First-principles data

Crystal  Method  Remark  Minimum energy thermochemically required for the reaction at 0 K [eV]
the gas-phase dissociative electron attachment e⁻ + Ga(C5Me5)Me → GaMe + C5Me5⁻  ωB97M-V//ωB97X-D3(BJ)  not checked against measurements  -0.24